| Compound | Symmetry | Method | Result |
|---|---|---|---|
| Ti8CdB14Sb | P-3m1, trigonal | r2SCAN meta-GGA | density 5.22 g/cm³; energy above competing phases 39 meV/atom; cohesive energy 6.31 eV/atom; states at Fermi level 0.18 per eV per atom |
| RbLiZnS2 | I-4m2, tetragonal | r2SCAN+rVV10 | density 3.49 g/cm³; energy above competing phases -42 meV/atom; cohesive energy 3.39 eV/atom |